Computed values

wurtzite ZnO, gold substitutional on zinc, charge +1, Au relaxed off the site, no free-carrier scattering, 1e20 defects/cm³, averaged over directions by HSE06 (partly with r2SCAN force constants) + T-matrix and Boltzmann transport (remark: the same calculation in r2SCAN missed its lab check on dopants that give free carriers; the defect's scattering is probably a little low) => relative lowering of the 300 K lattice thermal conductivity 48 %, additional thermal resistivity at 300 K 17 m K/kW
monoclinic ZrO2 (space group P21/c), Fe on Zr's site, charge -1, 5 unpaired electrons, no free-carrier scattering, 1e20 defects/cm³, averaged over directions by HSE06 (partly with r2SCAN force constants) + T-matrix and Boltzmann transport (remark: the same calculation in r2SCAN missed its lab check on dopants that give free carriers; the defect's scattering is probably a little low; leaves out scattering by the defect's spin or reorientation; the host's anharmonic force constants fit less well than usual) => relative lowering of the 300 K lattice thermal conductivity 14 %, additional thermal resistivity at 300 K 15 m K/kW
zinc blende InAs, manganese substitutional on indium, charge -1, 5 unpaired electrons, no free-carrier scattering, 1e20 defects/cm³ by r2SCAN + T-matrix and Boltzmann transport (remark: this method missed its lab check on dopants that give free carriers; the defect's scattering is probably a little low; leaves out scattering by the defect's spin or reorientation; the change in the bonds probably reaches beyond the atoms calculated; the host's gap nearly or wholly closes in this functional) => relative lowering of the 300 K lattice thermal conductivity 25 %, additional thermal resistivity at 300 K 14 m K/kW
cubic ZnSe, nitrogen substitutional on selenium, charge -1, no free-carrier scattering, 1e20 defects/cm³ by HSE06 (partly with r2SCAN force constants) + T-matrix and Boltzmann transport (remark: the same calculation in r2SCAN missed its lab check on dopants that give free carriers; the defect's scattering is probably a little low) => relative lowering of the 300 K lattice thermal conductivity 20 %, additional thermal resistivity at 300 K 14 m K/kW